Computed values

| compound | space group | method | shear modulus [GPa] | Young's modulus [GPa] | Poisson ratio | density [g/cm³] | hydrostatic bulk modulus [GPa] | universal anisotropy index | experiment |
|---|---|---|---|---|---|---|---|---|---|
| InWOF2 | P4/mmm | r²SCAN+U | 29.8 | 82.1 | 0.38 | 7.80 | 112 | 15 | - |
| BaLaAl2Ge | Cmcm, No. 63 | DFT-r2SCAN | 27.3 | 66.1 | 0.21 | 4.71 | 36.2 | 0.80 | - |
| Sc4Rh5Ga | P4/mmm | DFT-r2SCAN | 68.4 | 180 | 0.31 | 7.98 | 160 | 0.06 | - |
| EuP6N12H4 | Fmm2, No. 42 | DFT-r2SCAN | 66.3 | 164 | 0.23 | 3.45 | 101 | 0.37 | - |
| Mn2Pd9Sb | P4/mmm, No. 123 | DFT-r2SCAN | 52.0 | 141 | 0.36 | 10.8 | 162 | 1.0 | - |
| Y3CoRh | P2_1/m, No. 11 | DFT-r2SCAN | 21.5 | 58.4 | 0.36 | 6.14 | 64.8 | 0.62 | - |
| CaPt3 | R-3m | DFT-r2SCAN | 65.6 | 174 | 0.32 | 14.1 | 165 | 0.39 | - |
| Sr3Pd4In4 | Immm | DFT-r2SCAN | 21.2 | 57.4 | 0.36 | 7.24 | 66.5 | 2.2 | - |
| La5Si3N9 | Cmce, No. 64 | DFT-r2SCAN | 79.6 | 202 | 0.27 | 6.14 | 144 | 0.12 | - |
| Ni2SnBi | Pmmn, No. 59 | DFT-r2SCAN | 51.0 | 133 | 0.30 | 10.2 | 113 | 0.30 | - |
| Ti3O4 | Fmm2 | r²SCAN+U | 110 | 277 | 0.26 | 4.70 | 191 | 1.2 | - |
| CdInPSe | R3m, No. 160 | r²SCAN+rVV10 | 23.5 | 62.6 | 0.33 | 5.22 | 61.8 | 0.92 | - |
| CuMgSnS4 | Imma, No. 74 | DFT-r2SCAN | 26.9 | 71.9 | 0.34 | 4.00 | 73.2 | 0.15 | - |
| Ti2FeCoIr2Al2 | P-4m2, No. 115 | DFT-r2SCAN | 127 | 320 | 0.26 | 10.1 | 220 | 0.12 | - |
| CaLaAu2 | Fm-3m, No. 225 | DFT-r2SCAN | 22.3 | 60.2 | 0.35 | 9.44 | 67.3 | 0.00 | - |
| Mg2In3CrS8 | R-3m, No. 166 | DFT-r2SCAN | 30.0 | 79.5 | 0.32 | 3.86 | 75.2 | 0.97 | - |
| AgBi(SO4)2 | R-3 | DFT-r2SCAN | 17.5 | 46.5 | 0.33 | 5.42 | 42.9 | 1.3 | - |
| CrRh4Ir | Cmmm, No. 65 | DFT-r2SCAN | 165 | 410 | 0.24 | 13.3 | 262 | 0.34 | - |
| ZrCo4Si2 | P4_2/mnm, No. 136 | DFT-r2SCAN | 69.1 | 184 | 0.33 | 7.19 | 178 | 2.3 | - |
| Sr3PBr3 | I4_132, No. 214 | r²SCAN+rVV10 | 14.7 | 36.3 | 0.24 | 3.74 | 23.0 | 1.2 | - |
| Ag2Cl13 | P-1, No. 2 | r²SCAN+rVV10 | 5.2 | 13.9 | 0.32 | 2.85 | 11.9 | 3.6 | - |
| SrCuCrSe3 | P21/m | DFT-r2SCAN | 30.9 | 78.3 | 0.27 | 5.57 | 53.5 | 1.2 | - |
| Ni5RhZn6 | Cmmm, No. 65 | DFT-r2SCAN | 45.7 | 126 | 0.38 | 9.19 | 173 | 23 | - |
| PbGaO(BO3) | Pnma, No. 62 | DFT-r2SCAN | 40.9 | 104 | 0.28 | 6.79 | 66.1 | 4.1 | - |
| La2MgPd4Sb3 | P-4m2, No. 115 | DFT-r2SCAN | 28.7 | 78.2 | 0.36 | 8.12 | 95.5 | 0.44 | - |
| LaCuSe2 | P2_1/c, No. 14 | DFT-r2SCAN | 33.1 | 84.6 | 0.28 | 6.40 | 62.4 | 0.33 | density = 6.65 g/cm³ (monoclinic, X-ray) |
| Eu3Rh4Pb13 | Pm-3n, No. 223 | DFT-r2SCAN | 24.8 | 66.1 | 0.33 | 11.4 | 64.9 | 0.23 | - |
| Sr4RhPd | C2/c | DFT-r2SCAN | 11.4 | 30.1 | 0.32 | 4.67 | 27.3 | 2.3 | - |
| HfOS | P2_13, No. 198 | DFT-r2SCAN | 64.8 | 170 | 0.31 | 8.21 | 151 | 0.00 | - |
| Sc3Ru3Ge2B | P-62m, No. 189 | DFT-r2SCAN | 99.4 | 248 | 0.25 | 7.38 | 164 | 0.08 | - |
| Sc4Bi3Te | Cmmm, No. 65 | r²SCAN+rVV10 | 39.6 | 99.3 | 0.25 | 7.36 | 66.8 | 0.99 | - |
| La2Pd7Al12 | P-6, No. 174 | DFT-r2SCAN | 49.4 | 130 | 0.32 | 6.19 | 119 | 0.23 | - |